Within DFT-r2SCAN, BaSr<sub>2</sub>F<sub>8</sub> [No. 8] is found to have an electrons per atom (filled shells, Ba 5p) of 6.0, a band centre from the valence band top (filled shells, Ba 5p) of -8.37 eV, an electrons per atom (filled shells, F 2p) of 5.6 and a band centre from the valence band top (filled shells, F 2p) of -1.28 eV.

Within DFT-r2SCAN, Li<sub>3</sub>Ce<sub>3</sub>PaS<sub>8</sub> [No. 166] is found to have a site moments (Ce) of 1.00 μB and a site moments (Pa) of 0.84 μB.

Within DFT-r2SCAN, MnCo<sub>4</sub>Zn [No. 12] is found to have a states at the Fermi level per eV per atom of its element (Mn 3d) of 0.31, a states at the Fermi level per eV per atom of its element (Co 3d) of 0.67 and a states at the Fermi level per eV per atom of its element (Zn 3d) of 0.025.

Within DFT-r2SCAN, stannite Cu2CdSnS4 [I-42m] is found to have an electron effective mass of 0.10 m_e.

Co<sub>2</sub>Mn<sub>3</sub>Ti(PO<sub>4</sub>)<sub>6</sub> [No. 1] was studied in r2SCAN+U, where its field gradient Vzz (Ti) equals -0.83 ×10²¹ V/m², its field gradient's asymmetry (Ti) equals 0.08, its quadrupole coupling size (Ti) equals 4.93 MHz and its highest NQR line (Ti) equals 1.06 MHz.

PtAu<sub>3</sub>In<sub>2</sub> [No. 12] was studied in DFT-r2SCAN, where its states at the Fermi level equals 0.30 per eV per atom.

Rb3Tl2Br9 [P-3m1] was studied in r2SCAN+rVV10, where its shear modulus equals 6.8 GPa, its Young's modulus equals 18.2 GPa, its Poisson ratio equals 0.35, its density equals 4.82 g/cm³, its hydrostatic bulk modulus equals 19.6 GPa and its universal anisotropy index equals 1.8.

Within DFT-r2SCAN, Y3ReO8 [P21/c] is found to have a field gradient Vzz (Re) of 12.2 ×10²¹ V/m², a field gradient's asymmetry (Re) of 0.76, a quadrupole coupling size (Re) of 572 MHz and a highest NQR line (Re) of 157 MHz.